Simulation summary

Within PBEsol, fluorite-type PtIn2(110) surface (6.8 Å film) is found to have a theoretical band gap of 0.00 eV.
Within PBE, Cr3Fe in Fm-3m (remark: not the ground state) is found to have a theoretical band gap of 0.00 eV.
The (110) surface of TiAuAg2 in P4/mmm (7.1 Å film) was studied in PBEsol, where its theoretical band gap equals 0.00 eV.
NaAuO2(100) surface in C2/m (8.9 Å film) was studied in PBE0@PBE, where its theoretical band gap equals 3.36 eV.